First-principles data

Ge-doped ZnO (P63mc, 6.25% of Zn sites substituted, 2.6×10²¹ cm⁻³), periodic neutral impurities, r2SCAN lattice of the undoped host, spin-orbit coupling neglected; TASK on r²SCAN geometries (remark: not checked against measurements); v_doped/v_undoped (conduction band velocity, supercell folding corrected, at the filling level for one electron per dopant): 0.85; spectral weight of the unfolded conduction band at the level corresponding to one electron per dopant: 63 %; Ge contribution to the conduction band at the energy reached by filling it with one electron per dopant: 9.0 %; pre-doping CB weight on the replaced atom at EF for 1 e⁻ per dopant: 2.7 %
P-4m2 Si3Ge with 4.17% P substitution on the Si sublattice (1.5×10²¹ cm⁻³), ordered alloy, periodic array of neutral dopants, site beside 4 Si, at the undoped r2SCAN lattice, site symmetry -42m, no spin-orbit coupling; r2SCAN meta-GGA (remark: not checked against measurements; another form is close in energy, and other methods may prefer it); relative band velocity at EF (doped/undoped, with the dopant-array band-folding correction): 0.97; band-unfolding weight on the Fermi surface: 96 %; P contribution to the band at the Fermi level: 5.1 %; Fermi-surface band character from the original atom on the dopant site, before substitution: 2.1 %
H-doped ZnO (P63mc, 6.25% of O sites substituted, 2.6×10²¹ cm⁻³), ordered doping, neutral 3m-symmetry centers, lattice parameters constrained to undoped r2SCAN values, excluding spin-orbit coupling; LAK on r²SCAN geometries (remark: not checked against measurements; another form is close in energy, and other methods may prefer it; the mass is rough, as the band is strongly mixed); relative band velocity at EF (doped/undoped, with the dopant-array band-folding correction): 0.51
carbon-doped SiGe (F-43m) with a dopant concentration of 7.3×10²⁰ atoms/cm³ (3.12% of the germanium replaced), long-range-ordered alloy, regularly spaced neutral dopants, constrained to the pristine r2SCAN cell, no SO coupling; r2SCAN meta-GGA (remark: not checked against measurements); v_doped/v_undoped (conduction band velocity, supercell folding corrected, at the filling level for one electron per dopant): 0.94; spectral weight of the unfolded conduction band at the level corresponding to one electron per dopant: 78 %; C contribution to the conduction band at the energy reached by filling it with one electron per dopant: 2.8 %; pre-doping CB weight on the replaced atom at EF for 1 e⁻ per dopant: 1.6 %
InGaZnO4:Zr (R3m, 11.1% substitution on the Ga site, [Zr] = 1.4×10²¹ cm⁻³), Ga/Zn layer-ordered crystal, periodic neutral dopants, pristine r2SCAN cell, no SOC; LAK on r²SCAN geometries (remark: not checked against measurements); relative band velocity at EF (doped/undoped, with the dopant-array band-folding correction): 0.98; band-unfolding weight on the Fermi surface: 96 %; Zr contribution to the band at the Fermi level: 1.1 %; Fermi-surface band character from the original atom on the dopant site, before substitution: 1.9 %
4H-SiC (P63mc) with As on 1.56% of the Si sites (7.6×10²⁰ cm⁻³), periodic array of neutral dopants, site beside 4 C (quasi-cubic), at the undoped r2SCAN lattice, site symmetry 3m, no spin-orbit coupling; TASK on r²SCAN geometries (remark: not checked against measurements; another form is close in energy, and other methods may prefer it); relative band velocity at EF (doped/undoped, with the dopant-array band-folding correction): 0.92; band-unfolding weight on the Fermi surface: 96 %; As contribution to the band at the Fermi level: 6.3 %; Fermi-surface band character from the original atom on the dopant site, before substitution: 0.9 %
silicon (space group Fd-3m) substitutionally doped with boron to 9.2×10²⁰ atoms/cm³ (1.85 atomic percent), periodic neutral impurities, r2SCAN lattice of the undoped host, spin-orbit coupling neglected; HSE06 on r²SCAN geometries (remark: not checked against measurements); relative band velocity at EF (doped/undoped, with the dopant-array band-folding correction): 1.01; band-unfolding weight on the Fermi surface: 99 %; B contribution to the band at the Fermi level: 2.5 %; Fermi-surface band character from the original atom on the dopant site, before substitution: 1.9 %
4H-SiC (P63mc) doped with germanium to 1.3×10²¹ cm⁻³ (2.78% of the silicon sites), periodic neutral impurity centers of 3m symmetry, hexagonal site with a first shell of 4 C, pristine r2SCAN lattice vectors, non-SOC calculation; LAK on r²SCAN geometries (remark: not checked against measurements; another form is close in energy, and other methods may prefer it); v_doped/v_undoped (conduction band velocity, supercell folding corrected, at the filling level for one electron per dopant): 1; spectral weight of the unfolded conduction band at the level corresponding to one electron per dopant: 98 %; Ge contribution to the conduction band at the energy reached by filling it with one electron per dopant: 1.5 %; pre-doping CB weight on the replaced atom at EF for 1 e⁻ per dopant: 1.9 %
SiGe (F-43m) with P on 3.12% of the Si sites (7.3×10²⁰ cm⁻³), ordered alloy, periodic array of neutral dopants, at the undoped r2SCAN lattice, no spin-orbit coupling; r2SCAN meta-GGA (remark: not checked against measurements); relative band velocity at EF (doped/undoped, with the dopant-array band-folding correction): 0.94; band-unfolding weight on the Fermi surface: 78 %; P contribution to the band at the Fermi level: 7.4 %; Fermi-surface band character from the original atom on the dopant site, before substitution: 1.5 %
hexagonal GaN (P63mc) in which Mg substitutes for 1.39% of the Ga (dopant concentration 6.1×10²⁰ cm⁻³), periodic neutral impurities, r2SCAN lattice of the undoped host, spin-orbit coupling neglected; LAK on r²SCAN geometries (remark: not checked against measurements); relative band velocity at EF (doped/undoped, with the dopant-array band-folding correction): 0.93; band-unfolding weight on the Fermi surface: 77 %; Mg contribution to the band at the Fermi level: 0.5 %; Fermi-surface band character from the original atom on the dopant site, before substitution: 0.3 %
hexagonal ZnO (P63mc) in which Zr substitutes for 1.39% of the Zn (dopant concentration 5.9×10²⁰ cm⁻³), periodic neutral impurities, r2SCAN lattice of the undoped host, spin-orbit coupling neglected; LAK on r²SCAN geometries (remark: not checked against measurements); relative band velocity at EF (doped/undoped, with the dopant-array band-folding correction): 0.99; band-unfolding weight on the Fermi surface: 98 %; Zr contribution to the band at the Fermi level: 0.5 %; Fermi-surface band character from the original atom on the dopant site, before substitution: 0.6 %
P42/mnm phase of SnO2 in which zirconium substitutes for 2.08% of the tin atoms (5.7×10²⁰ dopants per cm³), periodic neutral impurities, r2SCAN lattice of the undoped host, spin-orbit coupling neglected; r2SCAN meta-GGA (remark: not checked against measurements); v_doped/v_undoped (conduction band velocity, supercell folding corrected, at the filling level for one electron per dopant): 0.98; spectral weight of the unfolded conduction band at the level corresponding to one electron per dopant: 97 %; Zr contribution to the conduction band at the energy reached by filling it with one electron per dopant: 0.2 %; pre-doping CB weight on the replaced atom at EF for 1 e⁻ per dopant: 1.1 %